According to PBEsol, with HSE06's band energies, Au2GaAlO4 (space group P-3m1) (carriers: holes) has a hole mobility from full matrix elements, along the best axis of 170 cm²/(V s), a hole mobility in the basal plane, where the crystal is tetragonal, trigonal or hexagonal of 170 cm²/(V s), a hole mobility along c, where the crystal is tetragonal, trigonal or hexagonal of 18 cm²/(V s), a weighted hole mobility of 770 cm²/(V s), a momentum relaxation time of holes of 44 fs and a size of the Seebeck coefficient with 10¹⁸ holes per cm³, by that model of 580 μV/K.
According to r2SCAN, the Ca$_2$N$_2$Y(0001) surface (space group R$\bar{3}$m, No. 166) has a work function of 3.65 eV.